the reaction Ir(C2H4)2(acac)* + O* → Ir(C2H4)2* + CH3C(O)2CHC(CH3)O* on Ir(100), acac: acetylacetonate by RPBE//rev-vdW-DF2 (remark: the path may rise further; only an estimate, as no saddle converged) -> activation barrier from the separately adsorbed reactants 1.03 eV
amorphous phase of In-Ga-Zn-O with 3:1:2 cation stoichiometry, O atom (bonded to 1 In, 1 Ga and 2 Zn; 3.31 Å from the defect) at an O vacancy holding two H (charge +2; as one H on metal and a hydroxyl; the missing O was bonded to 1 In and 2 Zn; nearest metals Zn at 1.9 Å, Zn at 2.0 Å, In at 2.1 Å, In at 3.3 Å and Ga at 3.4 Å) by LAK on r2SCAN geometries (remark: such values missed their lab check; a learned potential made the glass) -> quadrupole coupling C_Q of ¹⁷O 1.59 MHz
gallium monophosphide, Au dopant on a Ga site (AuGa), with the pure elements as reservoirs by r2SCAN with HSE06 band edges (remark: not checked against measurements) -> formation energy with Fermi level in mid gap 2.10 eV, most stable charge with Fermi level in mid gap -1 e
Al₀.₇₅Sc₀.₂₅N in the layered hexagonal form with layers held flat, 2.08% of cation sites and 2.08% of N sites vacant as compensating vacancies, stress-free, one quasi-random Al35Sc12N47 cell by DFT (PBEsol) (remark: not checked against measurements) -> energy relative to the wurtzite phase 51.6 meV per formula unit
monoclinic zirconium(IV) oxide (space group P2₁/c), Cl-Si pair (ClO–SiZr), charge 0, spin 1/2, on the O site with 3 Zr at a mean 2.09 Å, about C1 symmetry, nucleus: Zr with 7 O at 2.05 to 2.32 Å, 5.65 Å from the atom with the most spin by HSE06 hybrid DFT (remark: hardly checked against measurements for such a metal; this charge is never the stable one; the orbital term is left out, and may be large; the isotropic part lacks core polarization) -> axial ⁹¹Zr hyperfine coupling b (A∥ = a + 2b) 0.41 MHz
platinum dialuminide (space group Fm3̄m), Sc diffusion by exchange with a vacancy, on Al's site, paired with a vacancy of Al by optB86b-vdW on r2SCAN geometries (remark: not checked against measurements; activation energies built on it missed their lab check) -> migration barrier (in all three dimensions) 0.92 eV, top of the highest hop in which the guest moves (above the lowest guest-vacancy pair) 0.42 eV
rocksalt lead monoselenide (space group Fm3̄m), Cl interstitial (Clᵢ) by r2SCAN+rVV10 (remark: the guest may have taken a host atom's site) -> Bader charge of the Cl atom (defect charge +1) -0.69 e
HfO2 (space group Pca21), Mg on Hf's site next to Zr on Hf's site, in its lowest form at each charge by HSE06 hybrid DFT (remark: not checked against measurements) -> change in formation energy at a hydrostatic volume change of -1.5% (charge 0) 58 meV, change in formation energy at a hydrostatic volume change of +1.5% (charge 0) -67 meV, change in formation energy at -2% biaxial strain in the (001) plane (charge 0) -70 meV, change in formation energy at +2% biaxial strain in the (001) plane (charge 0) -1 meV, change in formation energy at -1% strain under uniaxial stress along [100] (charge 0) -54 meV, change in formation energy at +1% strain under uniaxial stress along [100] (charge 0) 47 meV
aqueous conversion of [Ru(C2H6NO)(C2H7NO)(H2O)2]²⁺ (octahedral, doublet, ligand bound by 1 alcohol O, 1 alcohol OH and 2 amine N, protonated at coordinated alcohol O) to [Ru(C2H6NO)(C2H7NO)(H2O)3]²⁺ (octahedral, doublet, ligand bound by 1 alcohol O and 2 amine N, protonated at alcohol O), balanced by liquid water; ligand, in any protonation state: ethanolamine by r2SCAN-D4/SMD//B3LYP-D4 with no outer waters (remark: not checked against measurements) -> standard Gibbs energy change at 25 °C 22.8 kJ/mol
RuCp2 adsorbed on Ru(10-15) precovered with 1.8 (Cp) per nm², 1.69 nm² cell by r2SCAN+rVV10//rev-vdW-DF2 (remark: the same calculation in rev-vdW-DF2 missed its lab check on clean surfaces; an adsorbate's ring lies on the surface, and has nearly left its metal; an adsorbed state may be short-lived; it binds differently on the clean surface) -> change in adsorption energy from the clean surface (positive if weaker) 0.85 eV
pristine tantalum (110) substrate, C atom (in C2H5Zn; bonded to 2 H, C and Zn) of reacted ZnEt2 (split into C2H5Zn (on Ta) and C2H5 (on Ta)), coverage 0.81 per nm² by r2SCAN on r2SCAN+rVV10 geometries (remark: other products may be lower; a charge-transfer final state, so the main line may lie higher) -> Bader charge of C (with the core hole, counting its charge) -1.13 e, adsorbate's gain of Bader electrons with the core hole (which overstates the charge transfer) 0.68
the reactant complex of the gas-phase protolysis Ni(tmeda)Cl2 + H2O2 → Ni(tmeda)(OOH)Cl + HCl, triplet; tmeda: tetramethylethylenediamine by PBE0-D3(BJ)//ωB97X-D3(BJ) (remark: not checked against measurements) -> enthalpy at 298 K relative to the separated reactants -68.0 kJ/mol